{"formula": "aqueous half-reaction [Cu(NO3)2(H2O)4] + e⁻ ⇌ [Cu(NO3)2(H2O)2]⁻ + 2 H2O", "case": "ligand, in any protonation state: nitrate", "xc": "ωB97M-V/SMD//B3LYP-D4 with no outer waters and a literature proton hydration energy", "remark": "this method missed its lab check; the method's mean absolute error on like measurements is 0.49 V", "standard reduction potential on the SHE scale [V]": 0.60}
{"formula": "aqueous half-reaction [Ir(NH3)(H2O)5]⁴⁺ + e⁻ ⇌ [Ir(NH3)(H2O)5]³⁺", "xc": "PBE0-D3(BJ)/SMD//B3LYP-D4 with 12 explicit outer waters", "remark": "the method's mean absolute error on like measurements is 0.19 V", "standard reduction potential on the SHE scale [V]": 1.66}